crystal  theory  remark  thermochemical threshold energy at 0 K [eV]
the gas-phase dissociative electron attachment e⁻ + TiBr → Ti⁻ + Br  ωB97M-V//ωB97X-D3(BJ)  not checked against measurements; includes a large, rough spin-orbit shift  3.55